Simulation summary

* clean Ru(0001), surface Ru atom (bonded to 9 Ru, and to Sn of the adsorbate; level with the adsorbate-free surface's top heavy atom) beside reacted Sn(NMe2)4 (split into C6H18N3Sn (on Ru) and C2H6N (on Ru)), coverage 0.99 per nm²: r²SCAN on r²SCAN+rVV10 geometries (remark: other products may be lower) Bader charge of Ru (ground state) -0.20 e, Bader charge of Ru (with the core hole, counting its charge) -0.47 e